Computed values

A surface Ru atom (bonded to 9 Ru, and to O of the adsorbate; 1.1 Å below the adsorbate-free surface's top heavy atom; one of 2 alike) beside intact adsorbed Hf(OtBu)4 on (2×2)-O/Ru(0001) (0.25 ML, hcp hollow) (coverage 0.57 per nm²) was studied in r2SCAN ΔSCF on r2SCAN+rVV10 geometries (remark: its lab check passed, but had no case like this; a bond of the surface opens), where its E_B(Ru 3d5/2) (E_F = 0, calibrated to one experimental line) equals 279.63 eV, its XPS chemical shift of Ru 3d5/2 from the substrate component equals -0.36 eV, its initial-state contribution to the Ru 3d5/2 core-level shift relative to the substrate peak equals -0.28 eV and its screening component of the substrate-referenced ruthenium 3d5/2 binding-energy shift equals -0.08 eV.